Computed values

Calculations on TiPtFeAl in I-4m2 with DFT (r2SCAN) yield a net magnetization of 0.25 μB/atom. Calculations on Y2MnRe3Al4C2 in Fmmm with rMS-RPBEl yield a net magnetization of 0.12 μB/atom. With AM05, we obtain for Ca2FeN2 in C2/m (remark: not the ground state) a net magnetization of 0.39 μB/atom. Calculations on InGeCrF6 in P3 (+0.75% uniaxial strain along [11-20]) with DFT-LDA yield a net magnetization of 0.33 μB/atom. With DFT (PBEsol), we obtain for VCrPt4 in Pmmm (under uniaxial strain of +3% in the [010] direction) a net magnetization of 0.12 μB/atom. Experimentally, unstrained NbCo2Al (L2_1, Fm-3m) has a saturation moment per atom of 0.338 μB. Calculations on Heusler NbCo2Al (+1.6% (001) biaxial strain, out-of-plane dimension fixed) with hybrid DFT (HSE06) yield a net magnetization of 0.55 μB/atom. Calculations on TiCoS2 in P-31m with DFT (r2SCAN) yield a net magnetization of 0.75 μB/atom. With hybrid DFT (HSE06), we obtain for Co3Zn in P-6m2 a net magnetization of 1.37 μB/atom. With rVV10, we obtain for MnSeF in P3m1 a net magnetization of 1.33 μB/atom. With r2SCAN+SOC, we obtain for hexagonal InFeO3 (pressure: 3 GPa) (remark: not the ground state) a net magnetization of 1.00 μB/atom. Calculations on TlCoCl3 in P63/mmc ((10-10)-plane biaxial strain: -1.6%) with LDA+U yield a net magnetization of 0.60 μB/atom. Calculations on NaGdSe2 in R-3m (-2.4% biaxial strain in the (0001) plane, other dimensions held) with DFT (r2SCAN) yield a net magnetization of 1.75 μB/atom. With r2SCAN+rVV10, we obtain for MnNiSe2 in P-4m2 (remark: doubtful: it relaxed to a cell whose proportions differ from the given one's by over 8%) a net magnetization of 0.75 μB/atom. With vdW-DF2, we obtain for Ca3Fe2PbO9 in P-3m1 (in the unit cell of Ba3Fe2PbO9) a net magnetization of 0.50 μB/atom. With OFR2, we obtain for WIrTiAl in F-43m a net magnetization of 0.32 μB/atom. Calculations on FeAgO4 in I-4 with OFR2 yield a net magnetization of 0.17 μB/atom.